DFT results

short-circuited metal-insulator-metal stack of hexagonal wurtzite GaN(0001) with NbO$_{2}$-terminated SrNbO$_{3}$(001) on both sides, 8 cation planes thick, cubic perovskite SrNbO3 strained to fit the film, single domain, at the interface that the polarization points toward by r2SCAN+rVV10 (remark: not checked against measurements; an interface reacted; the film reconstructed here) => areal density of contacts between nitrogen in the film and niobium in the electrode 2.5 per nm², minimum N(film)–Nb(electrode) interatomic distance d$_{min}$ 1.80 Å, mean interfacial bond length between film N and electrode Nb 1.88 Å, areal density of contacts between gallium in the film and niobium in the electrode 8.9 per nm², minimum Ga(film)–Nb(electrode) interatomic distance d$_{min}$ 2.69 Å, mean interfacial bond length between film Ga and electrode Nb 2.96 Å